Computed values

Q: What does HSE06 give for MnInSi [Pmmm, orthorhombic]?
A: The D(E) averaged from about 0.4 eV below to about 0.4 eV above E$_{F}$ is 0.369 states/eV per atom and the maximum local spin moment is 3.980 μB.

Task: estimate the HSE06 result for ZrNbVN$_{3}$ [P-3m1, trigonal].
Answer: D(E) averaged from about 0.4 eV below to about 0.4 eV above E$_{F}$ 0.280 states/eV per atom

Q: What does PBEsol give for AgScAu2Si2 [Amm2]?
A: The D(E) averaged from about 0.4 eV below to about 0.4 eV above E$_{F}$ is 0.322 states/eV per atom and the maximum zone-centre vibrational frequency of the computational cell is 345.5 1/cm.

Q: What does LDA give for Sc$_{2}$ZrN$_{2}$ [Immm, orthorhombic]?
A: The D(E) averaged from about 0.4 eV below to about 0.4 eV above E$_{F}$ is 0.495 states/eV per atom.

Q: What does r2SCAN+D4 give for SrMgAg$_{2}$AlIn [C2/m, monoclinic]?
A: The D(E) averaged from about 0.4 eV below to about 0.4 eV above E$_{F}$ is 0.377 states/eV per atom and the energy of mixing ΔE$_{mix}$ (reference states: SrMgAg$_{2}$In$_{2}$ and SrMgAg$_{2}$Al$_{2}$, both in space group P-3m1) is 0.142 meV/atom.

Q: What does r²SCAN give for Ta$_{3}$SnPb$_{2}$Se$_{6}$ [P-62m, hexagonal]?
A: The D(E) averaged from about 0.4 eV below to about 0.4 eV above E$_{F}$ is 0.405 states/eV per atom, the maximum zone-centre vibrational frequency of the computational cell is 275.8 1/cm and the energy of mixing ΔE$_{mix}$ (reference states: TaSnSe$_{2}$ and TaPbSe$_{2}$, both in space group P-6m2) is 0.933 meV/atom.

Q: What does optB86b-vdW give for ordered Si$_{2.5}$Ge$_{0.5}$P$_{4}$ [R-3m, rhombohedral]?
A: The D(E) averaged from about 0.4 eV below to about 0.4 eV above E$_{F}$ is 0.378 states/eV per atom.

Q: What does rev-vdW-DF2 give for IrInO$_{4}$ [I4$_{1}$md, tetragonal] (at the lattice parameters of IrAlO$_{4}$)?
A: The D(E) averaged from about 0.4 eV below to about 0.4 eV above E$_{F}$ is 0.465 states/eV per atom.

Q: What does r²SCAN give for ordered Sn$_{1.5}$Ge$_{0.5}$C [Cm, monoclinic]?
A: The D(E) averaged from about 0.4 eV below to about 0.4 eV above E$_{F}$ is 0.062 states/eV per atom and the maximum zone-centre vibrational frequency of the computational cell is 570.8 1/cm.

Task: estimate the r2SCAN+D3(BJ) result for ordered Mg$_{0.5}$Zn$_{0.5}$ [Cmmm, orthorhombic].
Answer: D(E) averaged from about 0.4 eV below to about 0.4 eV above E$_{F}$ 0.285 states/eV per atom, free-carrier plasma energy averaged over all directions 7.757 eV and mean ρ$_{0}$ × λ over crystal directions 9.741 10⁻¹⁶ Ω m²

Task: estimate the r2SCAN+D3(BJ) result for CuO [Pnma, orthorhombic].
Answer: D(E) averaged from about 0.4 eV below to about 0.4 eV above E$_{F}$ 0.561 states/eV per atom and maximum zone-centre vibrational frequency of the computational cell 577.6 1/cm

Task: estimate the vdW-DF3-opt1 result for Sr$_{2}$PdGa$_{3}$ [P-6m2, hexagonal].
Answer: D(E) averaged from about 0.4 eV below to about 0.4 eV above E$_{F}$ 0.599 states/eV per atom

Task: estimate the r2SCAN+SOC result for AlB2-type YB$_{2}$.
Answer: D(E) averaged from about 0.4 eV below to about 0.4 eV above E$_{F}$ 0.298 states/eV per atom

Q: What does r²SCAN give for VTiTaC$_{3}$ [C2, monoclinic]?
A: The D(E) averaged from about 0.4 eV below to about 0.4 eV above E$_{F}$ is 0.386 states/eV per atom.

Task: estimate the HSE06 result for MoW$_{3}$Ir$_{2}$Cu$_{2}$ [C222, orthorhombic].
Answer: D(E) averaged from about 0.4 eV below to about 0.4 eV above E$_{F}$ 0.662 states/eV per atom, maximum zone-centre vibrational frequency of the computational cell 236.7 1/cm and energy of mixing ΔE$_{mix}$ (reference states: W$_{2}$IrCu and Mo$_{2}$IrCu, both in space group I4/mmm) -5.093 meV/atom

Task: estimate the r2SCAN+D3(BJ)-ATM result for Ta$_{2}$Nb$_{2}$W$_{4}$B$_{3}$C [Cm, monoclinic].
Answer: D(E) averaged from about 0.4 eV below to about 0.4 eV above E$_{F}$ 0.365 states/eV per atom and energy of mixing ΔE$_{mix}$ (reference states: TaNbW$_{2}$C$_{2}$ and TaNbW$_{2}$B$_{2}$, both in space group Pm) -0.504 meV/atom